| crystal | case | functional | shortest N–Zr interatomic distance [Å] | radial force constant of the shortest N–Zr pair [eV/Å²] | 2nd shortest N-Zr interatomic distance around N [Å] | N–Zr stretching force constant for the 2nd nearest Zr atom [eV/Å²] | N–Zr distance (3rd nearest Zr atom) [Å] | spring constant for stretching between nitrogen and the 3rd closest zirconium atom [eV/Å²] |
|---|---|---|---|---|---|---|---|---|
| m-ZrO₂ | point defect N_O, threefold O site, charge -1 | HSE06 hybrid DFT | 2.01 | 9.5 | 2.01 | 10.9 | 2.10 | 6.2 |